Calculated properties

Cd2Zn2SeTe3 (Cm)
functional: DFT-HSE06
theoretical band gap: 1.5 eV

C3 Cl1 N1 (P2₁/m)
functional: vdW-DF3-opt1
theoretical E_g^dir: 3.485 eV

Ca3 Ga1 O1 (Pm-3m)
functional: MACE-MPA-0 (machine-learned potential)
remark: without LO-TO splitting
highest-frequency Γ mode without LO–TO splitting: 264 cm⁻¹

Pt2Te (P63/mmc)
functional: DFT-PBEsol
remark: without LO-TO splitting
highest-frequency Γ mode without LO–TO splitting: 170 cm⁻¹

Ge3C (P-4m2)
functional: optPBE-vdW
remark: without LO-TO splitting
highest-frequency Γ mode without LO–TO splitting: 526 cm⁻¹

Mg2 O3 Zn1 (I4/mmm), under uniaxial strain of -0.8% in the [001] direction
functional: TM
elastic strain energy: 0.528 meV atom⁻¹
uniaxial stress (+ tensile, − compressive): -2.083 GPa

Fe3CoNi (Cmcm)
functional: DFT-PBEsol
VRH Poisson's ratio: 0.352
longitudinal acoustic velocity (polycrystalline average): 5.756 km/s
isotropic aggregate V_S: 2.751 km/s
Θ_D (elastic): 415.2 K

CdZn3W4O16 (P2), +2% biaxial strain in the (100) plane
functional: DFT-PBEsol
elastic strain energy: 4.855 meV atom⁻¹
mean in-plane stress (negative in compression): 3.120 GPa

In1 P1 S3 (Immm)
functional: DFT-PBEsol
mean atomic volume: 23 Å³/atom

N3 Sc2 Sn1 (Immm)
functional: BEEF-vdW
mean atomic volume: 13 Å³/atom

Ni1 Ta1 (P4/nmm)
functional: LAK
mean density of states in a window of roughly ±0.2 eV centred on E_F: 0.481 states/eV per atom
average v_F: 4.376 10⁵ m/s

Ta3NbAs4S4 (Pm)
functional: DFT-r2SCAN
mass per unit volume: 8.208 g/cc
mean nearest-neighbor separation: 2.489 Å
a-axis length: 6.520 Å
b lattice parameter: 4.974 Å
c lattice constant: 6.636 Å
cell angle beta (conventional cell): 90.20 degrees

Al3 As2 Ga1 P1 Sb1 (Cm)
functional: GFN1-xTB (tight binding)
mean atomic volume: 23 Å³/atom

Al1 B1 Y1 (Cmcm), lattice parameters set to YAlC values
functional: AM05
theoretical band gap: 0.0 eV

H4 Pd1 Sr1 (Immm), +3% shear, axes [001] and [100]
functional: vdW-DF2
remark: without LO-TO splitting
highest-frequency Γ mode without LO–TO splitting: 1831 cm⁻¹

Au1 Ca4 (Pm-3m)
functional: DFT-PBEsol
remark: without LO-TO splitting
highest-frequency Γ mode without LO–TO splitting: 220 cm⁻¹